Al3SiCP2N in Pm
functional: RPA@r²SCAN
energy of formation: -0.65 eV per atom

Ti8Fe6IrRh in I4/mmm, tetragonal
functional: r²SCAN+rVV10
remark: doubtful
density of states within about 0.4 eV of the Fermi level: 0.545 states/eV per atom
spin polarisation near the Fermi level: 23.18 %
largest spin moment on one atom: 1.392 μB

Au2Bi3 in P63/mmc
functional: HISS
volume: 27.1 Å³ per atom

wurtzite germanium carbide in P6_3mc, hexagonal
functional: GFN1-xTB (tight binding)
energy relative to the R3m structure: 5.81 meV/atom

Ca3La3As2PS3 in Cm, monoclinic
functional: rev-vdW-DF2
calculated smallest direct gap: 0.976 eV

Ru21B6Sn2 in Fm-3m, cubic
functional: r2SCAN meta-GGA
energy of formation: -0.07 eV per atom

Na3Ag3As2 in R-3m, rhombohedral
functional: MACE-MPA-0 (machine-learned potential)
elastic constant C44: 9.36 GPa
Poisson's ratio (Hill average): 0.356
longitudinal speed of sound in a polycrystal: 3.071 km/s
transverse speed of sound in a polycrystal: 1.452 km/s
elastic Debye temperature: 168.9 K

BaCoRhP2 in I-4m2, tetragonal
functional: PET-OMat-S (machine-learned potential)
lowest optical phonon at the zone centre (negative if imaginary): 83.47 cm⁻¹

ZrTiNi4Te6 in Pm, monoclinic
functional: PBEsol+DMFT
largest lasting moment of a d shell in the paramagnet: 0.248 μB
largest instantaneous moment of a d shell: 1.606 μB
mass enhancement of the quasiparticles: 1.419

LaScCu2O4 in P-3m1
functional: GAM
elastic constant C33: 247.8 GPa
elastic constant C44: 15.75 GPa
Poisson's ratio (Hill average): 0.369
longitudinal speed of sound in a polycrystal: 5.425 km/s
transverse speed of sound in a polycrystal: 2.474 km/s
elastic Debye temperature: 327.7 K

SrGeSb2O8 in C2/m
functional: r2SCAN meta-GGA
shear modulus (Hill average): 35.59 GPa
Young's modulus (Hill average): 88.44 GPa
Poisson's ratio (Hill average): 0.242
longitudinal speed of sound in a polycrystal: 4.506 km/s
transverse speed of sound in a polycrystal: 2.627 km/s

Hf4C3N in Cmmm, orthorhombic
functional: rSCAN
density of states within about 0.2 eV of the Fermi level: 0.147 states/eV per atom